At the DFT-r2SCAN level, an O atom (bonded to 1 In and 2 Zn; 3.92 Å from the defect) at interstitial H (charge +1; as a hydroxyl; nearest metals In at 2.6 Å, In at 2.7 Å, In at 2.7 Å, Zn at 2.7 Å and Zn at 3.6 Å) in amorphous InGaZnO4 of low density (5.24 g/cm³) (remark: such values missed their lab check; a learned potential made the glass) shows a ¹⁷O NMR quadrupolar coupling parameter C_Q of -4.72 MHz and a η (EFG) of 0.84.